{"compound": "ordered CaMg0.75Cd0.25", "space_group": "Im-3m", "method": "PET-OMat-S (machine-learned potential)", "shear modulus (Hill average) [GPa]": 13.63, "Young's modulus (Hill average) [GPa]": 34.59, "elastic constant C11 [GPa]": 33.38, "elastic constant C12 [GPa]": 20.77, "elastic constant C44 [GPa]": 22.69, "highest zone-centre vibration of the computed cell [cm⁻¹]": 201.0}
{"compound": "Y2CSe", "space_group": "R3m", "method": "PET-OMat-S+D3(BJ) (machine-learned potential)", "shear modulus (Hill average) [GPa]": 62.49, "Young's modulus (Hill average) [GPa]": 154.7, "elastic constant C11 [GPa]": 182.2, "elastic constant C12 [GPa]": 55.12, "elastic constant C13 [GPa]": 47.86, "elastic constant C33 [GPa]": 222.0}
{"compound": "NiCo3Al2", "space_group": "P4/mmm", "method": "PET-OMat-S (machine-learned potential)", "shear modulus (Hill average) [GPa]": 83.65, "Young's modulus (Hill average) [GPa]": 216.3, "elastic constant C11 [GPa]": 220.5, "elastic constant C12 [GPa]": 153.2, "elastic constant C13 [GPa]": 147.4, "elastic constant C33 [GPa]": 231.0}
{"compound": "Ir3Sn", "space_group": "Pm-3m", "method": "PET-OMAD-S (machine-learned potential)", "shear modulus (Hill average) [GPa]": 110.2, "Young's modulus (Hill average) [GPa]": 292.7, "elastic constant C11 [GPa]": 386.0, "elastic constant C12 [GPa]": 234.2, "elastic constant C44 [GPa]": 141.4, "highest zone-centre vibration of the computed cell [cm⁻¹]": 197.5}
{"compound": "Pt6CoFe", "space_group": "R-3m", "system": "2 + 2 superlattice", "method": "PBEsol", "shear modulus (Hill average) [GPa]": 102.0, "Young's modulus (Hill average) [GPa]": 270.5, "Poisson's ratio (Hill average)": 0.326, "longitudinal speed of sound in a polycrystal [km/s]": 4.586, "transverse speed of sound in a polycrystal [km/s]": 2.329, "elastic Debye temperature [K]": 321.0}
{"compound": "InAgPt2", "space_group": "P4/mmm", "method": "MACE-MPA-0 (machine-learned potential)", "shear modulus (Hill average) [GPa]": 41.82, "Young's modulus (Hill average) [GPa]": 114.1, "elastic constant C11 [GPa]": 183.5, "elastic constant C12 [GPa]": 108.5, "elastic constant C13 [GPa]": 128.5, "elastic constant C33 [GPa]": 165.9}
{"compound": "CuPdPtCo2Si", "space_group": "P-4m2", "system": "2 + 2 superlattice", "method": "MACE-MPA-0 (machine-learned potential)", "shear modulus (Hill average) [GPa]": 25.69, "Young's modulus (Hill average) [GPa]": 72.52, "elastic constant C11 [GPa]": 172.9, "elastic constant C12 [GPa]": 141.8, "elastic constant C13 [GPa]": 116.5, "elastic constant C33 [GPa]": 148.1}
{"compound": "ordered Ta0.5Nb0.5Au3Zn2", "space_group": "P4/mmm", "system": "1 + 1 superlattice", "method": "MACE-MPA-0 (machine-learned potential)", "shear modulus (Hill average) [GPa]": 33.34, "Young's modulus (Hill average) [GPa]": 92.32, "elastic constant C11 [GPa]": 161.6, "elastic constant C12 [GPa]": 113.2, "elastic constant C13 [GPa]": 124.9, "elastic constant C33 [GPa]": 151.2}